Calculated properties

V_O near the a-SiO₂/β-Ga₂O₃(2̄01) interface, site with 3 Ga nearest neighbours, 3.8 Å into β-Ga₂O₃ from interface 2
functional: TASK
remark: one site in one model; shallow levels aren't counted
stable defect charge with Fermi energy at the valence band top of β-Ga₂O₃: 2 e
favored defect charge state with the Fermi level at E_C of β-Ga₂O₃: 0.00 e

the aqueous cleavage of the Si-Cl bond of Si(SiH3)3-Cl (a cluster model of silicon after a halogen's etch) by HF, 2 further explicit waters, etchant at 1 mol/L, associative path
functional: LC-ωPBE-D3(BJ)/SMD//B3LYP-D4
remark: this method missed its lab check
free energy of the pre-reaction complex with respect to the isolated reactants at 25 °C: 32.9 kJ/mol
relative Gibbs energy of TS1 (Si-F bond forming and H transfer, 25 °C, separated reactants taken as zero): 37.5 kJ/mol
ΔG_IM relative to the sum of the isolated reactants (adduct intermediate, T = 25 °C): 34.0 kJ/mol
free energy of the second transition state (Si–Cl bond breaking and hydrogen transfer) with respect to the isolated reactants at 25 °C: 69.6 kJ/mol
ΔG(separated reactants → product complex) at 25 °C: 17.7 kJ/mol

MgCl₂ (top)/SnS₂ (bottom) bilayer with antiparallel alignment and AbC AcB stacking, stacking written from the bottom layer up, anion sites capitalized, lattice mismatch fully accommodated by strain
functional: rev-vdW-DF2 with spin-orbit coupling
remark: not checked against measurements
VB maximum at 0.28 of the Γ-to-M segment (upper vacuum level set to zero): -6.806 eV
layer 1 contribution to the VBM (layers counted from the bottom): 100 %
layer 2 contribution to the VBM (layers counted from the bottom): 0.00 %
conduction band edge at M with respect to the vacuum level above the slab: -5.318 eV
proportion of the conduction-band-edge state localised in layer 1 from the bottom: 99 %
proportion of the conduction-band-edge state localised in layer 2 from the bottom: 1 %

dissociation of adsorbed CH₂NH₂ to adsorbed CH₂ and NH₂ on Sc/Si-terminated ScSi(010) (c < a < b setting)
functional: optB88-vdW//rev-vdW-DF2
remark: not checked against measurements
reaction energy with each species adsorbed separately: -0.61 eV